Simulation summary

We ran OFR2 on BaErB$_2$O$_6$ (space group R$\bar{3}$, No. 148) and found that its net spin moment is 0.40 μ_B/atom.

When YScIn$_2$N$_4$ (space group P2/m, No. 10) is calculated with PET-OMat-S+D3(BJ) (machine-learned potential), the ΔE$_f$ is -0.93 eV atom⁻¹.

We ran BEEF-vdW on K$_5$PS (space group P4/mmm, No. 123) (remark: without LO-TO splitting) and found that its highest-frequency Γ mode without LO–TO splitting is 172 cm⁻¹.

We ran r2SCAN meta-GGA on Ba$_3$SiO$_5$ (space group P$\bar{4}$3m, No. 215) and found that its unit-cell edge length a is 5.489 Å, its theoretical density is 5.223 g/cm3, its mean NN distance is 2.122 Å and its mean Ba–neighbor distance (6 nearest neighbors) is 2.721 Å.

When AlAu (space group P$\bar{3}$m1, No. 164) (4 + 4 superlattice) is calculated with DFT (PBEsol), the ρ(300 K) is 8.6 μΩ-cm. In the lab, AlAu (phase not stated) shows a resistivity of 12.4 μΩ cm.

When Ca$_2$Ag$_3$ (space group P$\bar{3}$m1, No. 164) is calculated with DFT (PBEsol), the ΔE$_f$ is -0.13 eV atom⁻¹.

When Y$_2$SiS (space group P4/mmm, No. 123) (on the lattice of Y2SiSe) is calculated with r2SCAN meta-GGA, the wavenumber of the lowest-lying optical phonon at the Brillouin zone centre (negative if imaginary) is 105.9 cm⁻¹.

We ran DFT (PBEsol) on ScGaAlN$_3$ (space group P3m1, No. 156) (+1.5% biaxial strain in the (0001) plane) and found that its ΔE vs. the undeformed cell is 7.044 meV atom⁻¹ and its average in-plane stress (tensile positive) is 7.997 GPa.

We ran SOGGA on LaAg$_4$In (space group Cmmm, No. 65) and found that its D(E) averaged from about 0.2 eV below to about 0.2 eV above E$_F$ is 0.490 states/eV per atom.

We ran DFT (PBEsol) on ordered BaZr$_{0.5}$Ti$_{0.5}$N$_2$ (space group P4mm, No. 99) and found that its ΔE$_f$ is -1.44 eV atom⁻¹.

We ran r2SCAN meta-GGA on NaGeSb (space group P6$_3$mc, No. 186) and found that its computed lowest direct bandgap is 0.732 eV.

When AgCu$_2$SbSe$_4$ (space group I$\bar{4}$2m, No. 121) is calculated with HSE06 hybrid DFT (remark: doubtful), the computed lowest direct bandgap is 0.267 eV.